Formula  Symmetry  Case  Theory  Remark  Result
conversion of adsorbed CH3OH and adsorbed bromine into adsorbed CH3O and adsorbed HBr on W(110)  -  -  harmonic transition-state theory on optB88-vdW//rev-vdW-DF2  the same calculation in rev-vdW-DF2 missed its lab check on barriers  log₁₀(k_1/s⁻¹), forward step, per site with θ = 1 for each adsorbed reactant, T = 200 °C 0.2; log₁₀(k_1/s⁻¹), forward step, per site with θ = 1 for each adsorbed reactant, T = 300 °C 2.3; log₁₀(k_1/s⁻¹), forward step, per site with θ = 1 for each adsorbed reactant, T = 400 °C 3.8; log10 of the reverse rate constant in s⁻¹ at 300 °C, per site at unit coverages 9.6
oxygen vacancy in amorphous In–Ga–Zn–O (In:Ga:Zn = 1:3:2)  -  averaged over sites  HSE06 (relaxed in HSE06) + transition-state theory with r²SCAN prefactors  a learned potential made the glass; not checked against measurements; in r2SCAN it would probably ionise first at some sites; a larger cell would probably lower r2SCAN's barrier at some sites  log10(k/s⁻¹) for the lowest-barrier vacancy jump at 100 °C, q = 0 -4.6; log10(k/s⁻¹) for the lowest-barrier vacancy jump at 250 °C, q = 0 0.6
germanium-I  -  Ag at a substitutional site, at the measured lattice, charge -2, spin 1/2, about Cs symmetry, nucleus: Ag with 4 Ge at 2.43 to 2.48 Å, part of the defect, 2.48 Å from the atom with the most spin  PBEsol on HSE06 geometries  probably depends on the cell's size; sensitive to the k-mesh  Voronoi spin population of the atom 0.110 electrons
hafnium zirconate  Pc, No. 7  complex formed by a F dopant on an O site and a F dopant on an O site, polar orthorhombic phase, Hf and Zr in alternate (001) planes, charge -1, spin 1/2, on the O site with 1 Hf and 2 Zr at a mean 2.11 Å and the O site with 1 Hf and 2 Zr at a mean 2.11 Å, about C1 symmetry, nucleus: Hf with 7 O at 2.04 to 2.23 Å, 3.5 Å from the atom with the most spin  r²SCAN on HSE06 geometries  this charge is never the stable one  Voronoi spin population of the atom 0.057 electrons
beta-Ga2O3  C2/m  Mg on Ga's site next to interstitial Ga, charge +1, spin 1/2, on the Ga site with 6 O at a mean 2.00 Å, about C1 symmetry, nucleus: O with 4 Ga at 1.91 to 2.19 Å, 2.92 Å from the atom with the most spin  HSE  this charge is never the stable one  smallest-magnitude principal value of the ¹⁷O hyperfine tensor -68.3 MHz; principal component of A(¹⁷O) with the second-largest magnitude -68.3 MHz; principal component of A(¹⁷O) with the largest absolute value -97.2 MHz; core-polarization contribution to the ¹⁷O isotropic hyperfine coupling constant 6.76 MHz
(10-10) surface of GaN with one NH2 bonded to each outermost gallium atom and one H to each outermost nitrogen atom  -  etch step *NH + HF(g) → F (held as an anion, near the surface but with no covalent bond to it) + *NH-H (HF splitting its H-F bond), cell area 0.99 nm²  rev-vdW-DF2//r²SCAN+rVV10  not checked against measurements; other bonds change too  ΔE (separated reactants → product) -1.12 eV
bare Rh(111)  -  ordered monolayer of the phosphonic acid C2H7O3P (R-PO(OH)2 → RPO3H* + ½ H2, R = ethyl)  optB88-vdW on rev-vdW-DF2 geometries  not checked against measurements; a small difference, which magnifies errors  incremental reaction energy per added molecule (3.22 → 4.02 nm⁻², negative if exothermic) -2.0 eV; incremental reaction energy per added molecule (4.02 → 4.60 nm⁻², negative if exothermic) -1.1 eV
hydroxylated (111)-oriented MgO slab with 13.1 bridged OH groups per nm²  -  surface O atom (bonded to H and 3 Mg, and to Ti of the adsorbate; 0.2 Å above the adsorbate-free surface's top heavy atom; one of 2 alike) beside the adsorbed product of the step O-H* + TiCl4 → O-TiCl3* + HCl, at a coverage of 1.09/nm²  r²SCAN+rVV10  the product may have lower forms  internuclear distance of the oxygen-hydrogen bond 0.97 Å; length of the shortest oxygen–magnesium bond 2.09 Å; O-Mg bond length (max) 2.25 Å; bond length between surface O and adsorbate Ti 2.18 Å